Calculated properties

With r²SCAN, we obtain for CeCu₂O₃ [P6₃cm, hexagonal] a volumetric mass density of 5.49 g/cm3, a decomposition energy (negative if stable) of 161 meV per atom and an atomization energy per atom of 5.34 eV per atom.

Calculations on the (110) surface of Ba2Pd2In [C2/c] with r²SCAN yield an electron work function of 2.0 eV.

Calculations on NaIn₂Cl₃ (001) [Cmmm, orthorhombic] with r2SCAN+rVV10 yield a surface energy γ of 0.2 J/m2.

With HSE (33% exact exchange) defect energies in mass action, we obtain for ZnSe-based alloy (ZnTe fraction: 50%, dopant: Li, doping level: 10^16/cm³, growth temp.: 1000 °C, anion share: 0.5) a base-10 logarithm of the hole concentration per cm³ of 16.38 and a log₁₀ of the charge carried by compensating defects in e per cm³ of 13.89.

Calculations on Li2W2O7 [I4/mmm] with r2SCAN+D4 yield a formation energy per atom of -2.2 eV per atom.

Calculations on BaZr(BO3)2 [R-3] with r²SCAN yield a magnetic moment of 0.0 μB per atom.

Calculations on Pb₂HgCdF₈ [P4/mmm, tetragonal] with r²SCAN yield a formation energy per atom of -2.3 eV per atom.

Calculations on YRh₄B₄ [P4₂/nmc, tetragonal] with r²SCAN yield a magnetic moment of 0.0 μB per atom.